Task: estimate the r2SCAN-D4/SMD//B3LYP-D4 with 12 explicit outer waters result for the aqueous equilibrium [Co(H2O)6]³⁺ + C3H2O4²⁻ ⇌ [Co(C3H2O4)(H2O)4]⁺ + 2 H2O (ligand, in any protonation state: malonate) (remark: the same calculation in ωB97M-V/SMD missed its lab check; the method's mean absolute error on like measurements is 1.9 log units; a structure keeps a stray imaginary mode).
Answer: log K for binding at 25 °C 16.2

Task: estimate the PBE0-D3(BJ)//ωB97X-D3(BJ) result for the gas-phase dissociative electron attachment e⁻ + HfCpMe2 → HfMe2⁻ + Cp (remark: not checked against measurements).
Answer: 0 K thermochemical threshold energy 4.04 eV

Task: estimate the PBE0-D3(BJ) on r2SCAN+rVV10 geometries result for one Kr atom in amorphous SiBCN with 8% H (modelled as Si28B24N54C8H10) (at one cell's bottleneck, in a ring of 5 Si, 2 B, 2 C and 5 N atoms, centred 1.85 Å from the nearest atom of the undisturbed glass, closest contact Kr to B 2.52 Å) (remark: not checked against measurements; the glass is a bond-switching model).
Answer: activation energy of permeability (peak of the lowest-barrier path across the glass, gas-phase reference) 1.82 eV and diffusion activation energy E_D (maximum along the most favourable pathway through the glass, measured from the most stable site) 2.25 eV

Task: estimate the RPBE result for threefold-coordinated Si atom bonded to two Si and one O, close to the interface of HfO2/SiO2 on Si(001) (0.5 Å into the Si from interface 4, the lower (001) face of Si against SiO2, total charge 0, reaction: Si-H + H′2 → Si-H′ + HH′) (remark: one path at one site in one model; the reactants have a lower arrangement; the same calculation in HSE06 missed its lab check).
Answer: barrier for the forward reaction 1.55 eV and E_FS − E_IS -0.72 eV

Q: What does HSE06 on r2SCAN geometries give for the recoil ejection of SiCl from the surface of Si(111), with one H on each top Si atom, then modified (H replaced by Cl: 5.2 per nm²) (kick along the outward normal to the group SiCl as a whole, which has 3 Si-Si bonds to the surface and whose Si lies 2.07 Å below the highest atom, 1.15 nm² cell at 0 K) (remark: the same calculation in r2SCAN missed its lab check on differences between elements' cohesive energies)?
A: The neutral SiCl removal energy at frozen geometry is 6.31 eV.

Q: What does ωB97M-V//ωB97X-D3(BJ) give for the gas-phase ion-pair formation e⁻ + SiEt3Cl → SiEt2Cl⁻ + C2H5⁺ + e⁻ (remark: not checked against measurements)?
A: The 0 K thermochemical threshold energy is 10.17 eV.

Q: What does ωB97M-V//ωB97X-D3(BJ) give for the reaction FeS2(g) + e⁻ → FeS⁺(g) + S(g) + 2e⁻ (remark: not checked against measurements; unsure, as CCSD(T) disagrees; a ground state's spin is unsure; spin-contaminated)?
A: The 0 K thermochemical threshold energy is 11.10 eV.

Task: estimate the r2SCAN + T-matrix and Boltzmann transport result for a substitutional Sn impurity at the Ga site (Sn_Ga) in GaN (charge +1, no free-carrier scattering, 1e20 defects/cm³) (remark: this method missed its lab check on dopants that give free carriers; the defect's scattering is probably a little low).
Answer: average phonon-defect scattering rate at 1 THz due to force-constant changes only 0.0052 ns⁻¹, average phonon-defect scattering rate at 1.5 THz due to force-constant changes only 0.033 ns⁻¹, average phonon-defect scattering rate at 2 THz due to force-constant changes only 0.12 ns⁻¹, average phonon-defect scattering rate at 3 THz due to force-constant changes only 0.84 ns⁻¹, average phonon-defect scattering rate at 4 THz due to force-constant changes only 7.2 ns⁻¹ and average phonon-defect scattering rate at 6 THz due to force-constant changes only 9.8 ns⁻¹

Task: estimate the DFT-HSE06 result for a substitutional Cl impurity at the C site (Cl_C) in beta-SiC (3C polytype, charge +2, spin 1/2, about Td symmetry, nucleus: Si with 3 C at 1.82 Å and 1 Cl at 2.31 Å, with the most spin, mean of 4 alike) (remark: the cell is far too small for this state).
Answer: local spin population from Voronoi analysis 0.051 electrons, site-projected net spin of s character (PAW sphere) 0.002 electrons, spin-up minus spin-down p occupation in the atom's PAW sphere 0.021 electrons and d-orbital spin population in the atom's PAW sphere 0.002 electrons

Task: estimate the optB88-vdW//r2SCAN+rVV10 result for butanethiol adsorbed on bare Co(0001) slab (0.84 nm² cell) (remark: not checked against measurements).
Answer: E_ads of the molecule (negative = bound) -1.40 eV

Q: What does RPBE give for C substituting for Si at the coincidence interface of tetragonal MoSi2(110) with Ti-terminated TiN(111) (one solute atom per 0.71 nm², matched at 4:9 surface cells, rotated by 0.1°, TiN strained by 0.9% and 0.6%) (remark: not checked against measurements; an idealized interface, with no sites tried inside the TiN; the solute relaxes over 1 Å off that site)?
A: The solute binding energy at the most stable site relative to a substitutional site in bulk MoSi2, negative if bound is -1.79 eV.

Q: What does ωB97X-D3(BJ) give for gaseous Mo(OSi(CH3)(OSiH3)2)Cl4?
A: The electric dipole moment is 4.29 D.

Task: estimate the LAK + Boltzmann transport with a constant mean free path result for D0a TaNi3 (r2SCAN structure, axes a < c < b) (remark: the same calculation in r2SCAN missed its lab check; so anisotropic that a polycrystal's value can lie far from the mean).
Answer: effective carrier density derived from the magnitude of the averaged Hall coefficient at 295 K 5.97 ×10²² cm⁻³ and μ_H(295 K) per nm of mean free path 0.757 cm²/(V s)

Task: estimate the B2GP-PLYP-D3(BJ)//ωB97X-D3(BJ) result for the gas-phase dissociative electron attachment e⁻ + Ru(C6H6)(cod) → Ru(C6H6)⁻ + cod (cod: 1,5-cyclooctadiene) (remark: not checked against measurements).
Answer: 0 K thermochemical threshold energy 3.69 eV

Task: estimate the DFT-HSE06 result for a complex of a substitutional N impurity at the O site and an O vacancy (N_O–V_O) in beta-Ga2O3 (charge +2, spin 1/2, on the O site with 4 Ga at a mean 2.01 Å and the O site with 3 Ga at a mean 1.87 Å, about C1 symmetry, nucleus: Ga with 6 O at 1.92 to 2.09 Å, 3.43 Å from the atom with the most spin).
Answer: ⁶⁹Ga quadrupolar coupling constant C_Q 12.4 MHz, asymmetry parameter η 0.36 and local spin population from Voronoi analysis -0.001 electrons

Q: What does r2SCAN+rVV10 give for (3-aminopropyl)triethoxysilane adsorbed on hydroxylated monoclinic HfO2(-111), with 2.3 terminal OH and 2.3 bridging OH per nm² (coverage 0.76 per nm², intact) (remark: partly dissociated, with a bond stretched by over 18%; a bond of the surface opens)?
A: The maximum adsorption-induced C–N bond length change is 0.019 Å.

Task: estimate the HSE06 (relaxed in HSE06) result for a substitutional nitrogen impurity (N_O) in amorphous InGaZnO4 (at an O site originally bonded to Ga at 1.83 Å, In at 2.11 Å, In at 2.18 Å, In at 2.27 Å) (remark: a learned potential made the glass; not checked against measurements, and a related check on crystals missed; one site in one model).
Answer: trap depth E_c − E_t (+1/0) 0.62 eV, trap depth E_c − E_t (0/−1) 1.26 eV, trap level E_t − E_v (+1/−1) 1.58 eV, trap level E_t − E_v (+1/0) 1.90 eV and trap level E_t − E_v (0/−1) 1.26 eV

Task: estimate the r2SCAN on r2SCAN+rVV10 geometries result for substitutional Y on the Al site at the 180° domain wall lying in the (21-30) plane of wurtzite AlN (an IDB* with a kink every 2½ cells, whose step moves those kinks, at -2% biaxial strain across the polar axis, charge 0, one defect per 81 Å² of wall) (remark: not checked against measurements; a deeper place may be missing).
Answer: binding energy of the defect to the domain wall, positive for attraction 0.078 eV

Q: What does r2SCAN+rVV10 give for ZrO2 in the polar orthorhombic Pca2_1 structure doped with Sn at 3.12% of cation sites and containing uncompensated O vacancies at 1.56% of O sites (stress-free, one quasi-random Zr31SnO63 cell, uniform polarization reversal with oxygen crossing the cation planes, through Pbcm)?
A: The saddle-point volume per cation site is 33.10 Å³ and the calculated band gap (at the transition state) is 3.12 eV.

Task: estimate the r2SCAN+rVV10 result for one CO2 molecule in densified amorphous SiO2 (at one cell's bottleneck, in a ring of 9 Si and 9 O atoms, centred 1.95 Å from the nearest atom of the undisturbed glass, closest contact C to O 2.35 Å, at the transition state) (remark: the glass is a bond-switching model).
Answer: harmonic vibrational frequency of the guest's 7th highest mode with the glass atoms frozen 200 cm^-1 and harmonic vibrational frequency of the guest's 8th highest mode with the glass atoms frozen 180 cm^-1

Task: estimate the rev-vdW-DF2 result for CH3CH(CH2)OH adsorbed on Ru(0001).
Answer: d_min(C–Ru), adsorbate C to surface Ru 2.18 Å, d_min(H–Ru), adsorbate H to surface Ru 1.97 Å, d_min(O–Ru), adsorbate O to surface Ru 2.20 Å, C–H bond length in the adsorbate 1.16 Å, intra-adsorbate C–C bond length 1.52 Å and C–O bond length in the adsorbate 1.47 Å

Task: estimate the transition-state theory on r2SCAN+rVV10 result for the reaction C6H4N3* + H* → benzotriazole at a full inhibitor layer of benzotriazole (bound by benzotriazole + NH2* → C6H4N3* + NH3; 3.4 per nm²) on a-Si3N4 with 4.3 NH2/nm² and 4.3 NH/nm² (1.16 nm² cell) (remark: this method missed its lab check on layers' densities and losses; its edge-sharing tetrahedra may be unusually reactive; one patch of a glass that a learned potential made; the products lie above the transition state; the saddle may be that of another motion; the slab has a lower form).
Answer: k_B T² d ln k_fwd/dT at 250 °C 3.18 eV, log10 of the forward Arrhenius prefactor in s⁻¹ at 250 °C 13.6, log10(k_f/s⁻¹) at 250 °C -17.1 and base-10 logarithm of the reverse rate coefficient in s⁻¹ at 250 °C 12.9

Task: estimate the RPA@PBEsol//r2SCAN+rVV10 result for H2O on hydroxylated monoclinic ZrO2(-111) with 4.5 bridging OH per nm² (coverage 0.75 per nm², intact) (remark: not checked against measurements; a bond of the surface opens).
Answer: adsorption energy (negative if bound) -1.03 eV

Q: What does rev-vdW-DF2//r2SCAN+rVV10 give for the etch step HF(g) → F (on 1 W) + H (on 2 W) (HF breaking its H-F bond) on W (110) surface, no adsorbates (1.13 nm² cell) (remark: not checked against measurements)?
A: The E(TS) − E(adsorbed state) is 0.08 eV, the apparent activation barrier relative to the separated reactants is -0.22 eV and the energy barrier for the back reaction is 1.59 eV.